First-principles data

At the r2SCAN+rVV10 level, 4H-SiC(11-20), clean before adsorbing 3.7 S nm⁻² (A = 1.07 nm² per surface cell) (remark: from a provisional projection) shows an average ICOHP per S–Si bond, added S bound to 1 C and 2 Si of -3.35 eV, a mean S–Si ICOBI bond order of added S atoms bonded to 1 C and 2 Si of 0.60, a mean sulfur–carbon ICOHP for newly added sulfur bonded to 1 carbon and 2 silicon of -7.35 eV and an average ICOBI bond order of the S–C bonds of added S bonded to 1 C and 2 Si of 0.98.